cerium vanadate (CeVO4) in #141 was studied in PBE, where its C33 equals 270 GPa, its C44 equals 38.4 GPa and its C66 equals 12.2 GPa.